HSE06 gives Sn on In's site in wurtzite InN (space group P63mc) (charge +1) a distance from Sn to N (the 4 nearest N) of 2.08 Å and a stretching force constant between Sn and N (the 4 nearest N) of 9.6 eV/Å².